WC run on NbCo2 (Fd-3m) finished: density of states at the Fermi energy = 1.480 states/eV per atom
PET-MAD-S 1.6 (machine-learned potential) run on CdMgS2 (P3m1) finished: formation enthalpy = -1.25 eV/atom